Calculations on a Si vacancy with added H near the interface of amorphous SiO2 on amorphous InGaZnO4 (1.8 Å into the amorphous SiO2 from interface 1) with TASK (remark: one site in one model; a metastable level in HSE06; the passivant doesn't stay bonded at the defect; the defect moves or rebonds away from this site; includes a wider rearrangement of the stack; an unsure charge correction; the same calculation in HSE06 missed its lab check) yield an E(-1/-2) − EV, with EV of amorphous InGaZnO4 of 2.07 eV and an E(-2/-3) − EV, with EV of amorphous InGaZnO4 of 0.25 eV.